First-principles data

half-Heusler MgCuBi by r2SCAN → stiffness matrix element C$_{11}$ 100 GPa, stiffness matrix element C$_{12}$ 46.5 GPa, stiffness matrix element C$_{44}$ 40.0 GPa
monoclinic TaVSb$_{4}$ (Cm, No. 8) by r2SCAN → stiffness matrix element C$_{11}$ 223 GPa, stiffness matrix element C$_{12}$ 48.7 GPa, stiffness matrix element C$_{13}$ 31.2 GPa, stiffness matrix element C$_{22}$ 144 GPa, stiffness matrix element C$_{23}$ 56.8 GPa, stiffness matrix element C$_{33}$ 184 GPa